Computed values

| Compound | Space group | Theory | Cesium 5p occupation number per atom | Occupied Cs 5p band center relative to the Fermi level [eV] | Palladium 4d occupation number per atom | Occupied Pd 4d band center relative to the Fermi level [eV] | Scandium 3d occupation number per atom | Occupied Sc 3d band center relative to the Fermi level [eV] |
|---|---|---|---|---|---|---|---|---|
| ScPd3Cs2F12 | R-3m, no. 166 | r²SCAN | 6.0 | -7.40 | 8.1 | -2.67 | 1.0 | -4.99 |